Simulation summary

| Compound | Symmetry | Method | Result |
|---|---|---|---|
| TiRh$_5$Ga$_2$ | I4/mmm, #139 | DFT-r2SCAN | elastic constant C$_{11}$ 350 GPa; elastic constant C$_{12}$ 146 GPa; elastic constant C$_{13}$ 194 GPa; elastic constant C$_{33}$ 305 GPa; elastic constant C$_{44}$ 144 GPa; elastic constant C$_{66}$ 126 GPa |
| ZrNbPd | P4/nmm, #129 | DFT-r2SCAN | elastic constant C$_{11}$ 208 GPa; elastic constant C$_{12}$ 108 GPa; elastic constant C$_{13}$ 110 GPa; elastic constant C$_{33}$ 238 GPa; elastic constant C$_{44}$ 37.7 GPa; elastic constant C$_{66}$ 78.9 GPa |
| C$_{18}$H$_{10}$BrFNNiS$_{10}$ | P1, #1 | r2SCAN+rVV10 | elastic constant C$_{45}$ -2.8 GPa; elastic constant C$_{46}$ 3.8 GPa; elastic constant C$_{56}$ -4.6 GPa |
| Al4As2O9 | Pbam | DFT-r2SCAN | elastic constant C$_{44}$ 95.7 GPa; elastic constant C$_{55}$ 80.6 GPa; elastic constant C$_{66}$ 98.8 GPa |